First-principles data

MACE-MPA-0 (machine-learned potential) run on Nb2Ag in C2/m, no. 12 finished: maximum zone-centre phonon frequency ω_max of the modelled cell = 200.5 1/cm
MACE-MPA-0 (machine-learned potential) run on KRbI2O6 in Pm, no. 6 finished: maximum zone-centre phonon frequency ω_max of the modelled cell = 765.1 1/cm
r²SCAN+D3(BJ) run on Mo3WS4Se4 in P1, no. 1 finished: maximum zone-centre phonon frequency ω_max of the modelled cell = 436.7 1/cm, alloy formation enthalpy from the Cm parent compounds MoSSe and WSSe = -1.79 meV per atom
DFT (r2SCAN) run on PbSn3Te3Se in Amm2, no. 38 (remark: doubtful: the cells may differ in a second way, such as a distortion that only some of them made, so their differences needn't come from the stated change) finished: maximum zone-centre phonon frequency ω_max of the modelled cell = 136.2 1/cm
r²SCAN+D3(BJ) run on Sc3HF2Br3I3 in Cm, no. 8 finished: maximum zone-centre phonon frequency ω_max of the modelled cell = 957.6 1/cm, alloy formation enthalpy from the R3m parent compounds ScHBrI and ScFBrI = -2.835 meV per atom
PET-OMat-S (machine-learned potential) run on CaZnGe in Cmcm, no. 63 finished: maximum zone-centre phonon frequency ω_max of the modelled cell = 223.0 1/cm
PET-MAD-S 1.6 (machine-learned potential) run on Cs2SnPbSb2 in Pm finished: maximum zone-centre phonon frequency ω_max of the modelled cell = 148.3 1/cm, alloy formation enthalpy from the P3m1 parent compounds CsSnSb and CsPbSb = 0.969 meV per atom
PET-OMAD-S (machine-learned potential) run on Hg3ZnSeS2Te in Cm finished: maximum zone-centre phonon frequency ω_max of the modelled cell = 274.3 1/cm, alloy formation enthalpy from the R3m parent compounds Hg3ZnS3Te and Hg3ZnSe3Te = 1.627 meV per atom
DFT (PBEsol) run on magnesium metastannate in Cmcm, no. 63 finished: maximum zone-centre phonon frequency ω_max of the modelled cell = 659.6 1/cm
hybrid DFT (HSE06) run on MgMnCu4Si2S8 in Pm, no. 6 finished: maximum zone-centre phonon frequency ω_max of the modelled cell = 528.6 1/cm, largest atomic spin magnetic moment = 4.470 μB, alloy formation enthalpy from the Pmn21 parent compounds MgCu2SiS4 and MnCu2SiS4 = 0.013 meV per atom
DFT (r2SCAN) run on FeCd3Se4 in P-42m, no. 111 (remark: doubtful: this method may have relaxed the cell to another structure than the given one) finished: maximum zone-centre phonon frequency ω_max of the modelled cell = 231.7 1/cm
DFT (PBEsol) run on AcCuF6 in C2/m, no. 12, at 10 GPa finished: maximum zone-centre phonon frequency ω_max of the modelled cell = 611.7 1/cm, largest atomic spin magnetic moment = 1.106 μB